DFT results

[harmonic transition-state theory on optB88-vdW//rev-vdW-DF2] WOF4* + Si(CH3)3* → WOF3* + SiF(CH3)3* on W(110) (remark: the same calculation in rev-vdW-DF2 missed its lab check on barriers; the path may rise further; a lower minimum lies just before the saddle; only an estimate, as no saddle converged; further bonds break past the saddle): base-10 logarithm of the per-site forward rate constant in s⁻¹ at 200 °C and unit coverages = 1.0, base-10 logarithm of the per-site forward rate constant in s⁻¹ at 300 °C and unit coverages = 3.0, base-10 logarithm of the per-site forward rate constant in s⁻¹ at 400 °C and unit coverages = 4.5
[r²SCAN+rVV10] amorphous InGaZnO4 with 6.9 OH per nm², band of the symmetric W-O stretch of O bonded to Ga and W (mixed with the Ga-O stretch of O bonded to Ga and W; one mode per cell) at the reacting site after the step O-H* + O-WF5* → (O)2WF4* + HF (earlier: WF6 binds at O-H and loses F as HF), 1.2 nm² cell (remark: one small patch, and a learned potential made the glass; the product may have lower forms): average length of the stretching bonds = 1.817 Å, Cartesian force constant of the bonded pair projected onto the bond axis = 26.7 eV/Å², contrib. of named motion to band = 57 %
[hybrid DFT (HSE06)] polar orthorhombic (space group No. 29) ZrO2 co-substituted with Y (3.12% of cation sites) and Gd (3.12% of cation sites) plus compensating O-site vacancies (1.56% of O sites), unstressed, disorder represented by a single Zr30YGdO63 quasirandom cell (remark: not checked against measurements): Hill bulk modulus, BH = 201 GPa, isotropic aggregate shear modulus, (GV + GR)/2 = 99 GPa
[DD-r²SCAN] alpha-Al2O3 (space group R-3c), F on O's site next to Zr on Al's site, in its lowest form at each charge (remark: not checked against measurements): relaxation volume in charge state -1 with the Fermi level at the valence band maximum = 15.8 Å^3, ΔV_rel (q = -1, EF = EC) = 7.7 Å^3
[RPBE + harmonic transition-state theory on rescaled r²SCAN geometries and vibrations] Ti2AlC (space group P63/mmc), He migration by the interstitial mechanism, in the fastest direction, within the (001) plane (remark: not checked against measurements): log₁₀[D(100 °C)/(m² s⁻¹)] = -12.2, log₁₀[D(400 °C)/(m² s⁻¹)] = -9.7, log₁₀[D(800 °C)/(m² s⁻¹)] = -8.6, effective activation energy of diffusivity, −kB d(ln D)/d(1/T), at 400 °C = 0.42 eV, log10 D0 (D0 in m²/s, T = 400 °C) = -6.6
[DFT (r2SCAN)] amorphous 3:2:1 indium-gallium-zinc oxide, Zn atom (bonded to 4 O; 3.76 Å from the defect) at an O vacancy holding one H (charge +1; as H on metal; the missing O was bonded to 1 In, 1 Ga and 1 Zn; nearest metals Ga at 1.8 Å, Zn at 1.9 Å, In at 2.3 Å, Ga at 3.2 Å and Ga at 3.5 Å) (remark: not checked against measurements; a learned potential made the glass; without the cell's charged background, about 0.2 eV higher per unit of positive charge; with the core hole its sign may differ): Zn 1s BE shift (initial state only) vs. mean Zn BE of the defect-free film = 0.18 eV, initial-state zinc 1s core-electron binding energy minus that of the same atom without the defect = -0.04 eV
[RPBE] Cl solute diffusion along the fcc-Cu Σ7 (321)/[-111] symmetric tilt GB (remark: the same calculation in r2SCAN missed its lab check): vacancy-mediated migration barrier of substitutional Cl on Cu sites along [-111], as an Cl–vacancy pair = 0.87 eV, vacancy-mediated migration barrier of substitutional Cl on Cu sites along [1-45], as an Cl–vacancy pair = 0.87 eV
[DD-PBE0 on HSE06 geometries] wurtzite GaN (space group P63mc), Al on Ga's site next to Ca on Ga's site, charge +1, spin 1, about C1 symmetry, nucleus: Ga with 4 N at 1.92 to 1.96 Å, 1.96 Å from the atom with the most spin, mean of 2 alike (remark: the isotropic part lacks core polarization): isotropic hyperfine parameter a(⁶⁹Ga) = -48.3 MHz, ⁶⁹Ga anisotropic hyperfine parameter b (A∥ = a + 2b) = 1.21 MHz
[HSE06 on r²SCAN geometries] non-crystalline In-Zn oxide of metal composition In:Zn = 1:3, O atom (bonded to 1 In and 3 Zn at 1.98 to 2.13 Å), defect-free, melt-quenched sample 5 (remark: such values missed their lab check; a learned potential made the glass): ¹⁷O C_Q = -3.89 MHz
[r²SCAN+rVV10] α-MoO3 (space group Pnma, orthorhombic), copper interstitial: Bader charge of the Cu atom in charge state +3 = 1.40 e, Bader charge of the Cu atom in charge state +2 = 1.29 e, Bader charge of the Cu atom in charge state +1 = 1.00 e, Bader charge of the Cu atom in charge state 0 = 0.95 e
[RPBE//r²SCAN+rVV10] F adsorbed on clean Rh(100), coverage 10.5 nm⁻², reaction F(g) → F(surface), in-plane supercell area: 1.15 nm2 (remark: r2SCAN+rVV10 missed its lab check): average reaction energy from zero to this coverage = -3.24 eV
[r²SCAN+rVV10//rev-vdW-DF2] decomposition of chemisorbed or physisorbed SiHI to surface-bound SiH and I on Si/Ti-terminated Ti5Si3(0001) (remark: not checked against measurements; run without spin, with rev-vdW-DF2's change with spin added; the program warned about an electronic state): reaction energy with each species adsorbed separately = -1.12 eV
[DD-r²SCAN] rutile GeO2 (space group P42/mnm, tetragonal), aluminum incorporated on the germanium sublattice complexed with silicon incorporated on the germanium sublattice, lowest formation energy configuration for each q (remark: its two charges lie on unlike sites or axes; not checked against measurements): (1−/0) level relative to the valence band maximum = 1.02 eV, rate of change with pressure of ET − EV for the (0/-1) level = -6 meV/GPa, pressure derivative of the (0/-1) level depth below the conduction-band minimum = 58 meV/GPa
[r²SCAN+rVV10] bare Ta(110), N atom (bonded to 2 C, and to 2 Ta of the surface) of intact adsorbed pyridine, coverage 0.81 per nm²: shortest N–C bond length = 1.40 Å, longest N–C bond = 1.45 Å, shortest adsorbate–surface N–Ta distance = 2.03 Å, longest adsorbate–surface N–Ta bond = 2.29 Å, height h above the top non-H atom of the adsorbate-free slab = 1.6 Å
[rev-vdW-DF2] SiH3CH3 on the Si-terminated (110) surface of Mo3Si precovered with 5.9 I/nm², periodic surface cell of 1.35 square nanometres (remark: this method missed its lab check on clean surfaces; it binds differently on the clean surface): weakening of adsorption relative to the clean surface (positive if weaker) = 1.21 eV
[optB88-vdW//rev-vdW-DF2] SiH2Cl2 adsorbed on Si-terminated C54-TiSi2(111) precovered with 3.9 (Cp) per nm², 1.82 nm² cell (remark: the same calculation in rev-vdW-DF2 missed its lab check on clean surfaces; the layer has a lower arrangement that the search missed): adsorption energy (negative values indicate binding) = -0.48 eV